With DFT-r2SCAN, we obtain for substitutional Co on Mo sites at the MoSi₂(110)/TiN(111) interface (tetragonal MoSi₂, Ti-terminated TiN) (A = 0.71 nm² per solute, coincidence lattice of 4:9 surface meshes, azimuthal rotation 0.1°, TiN strained by 0.9% and 0.6%) (remark: not checked against measurements; an idealized interface, with no sites tried inside the TiN; the conductor would break within itself first) a ΔEFS of a substitutional solute, bulk MoSi₂ site to MoSi₂ fracture surface (negative if bound) of -2.36 eV.
With DFT-r2SCAN, we obtain for Al substituting for Si at the coincidence interface of tetragonal MoSi2(110) with β-Si3N4(0001) (one solute atom per 0.53 nm², matched at 3:1 surface cells, rotated by 29.9°, Si3N4 strained by 3.1% and 2.8%) (remark: not checked against measurements; an idealized interface, with no sites tried inside the Si3N4; the fracture surfaces are metastable; holds only for this coverage, as the guest rebuilds the face; includes a transfer of charge that parted faces wouldn't have) a ΔE_seg (substitutional site in bulk MoSi₂ → Si₃N₄ fracture surface, < 0 if bound) of -0.88 eV.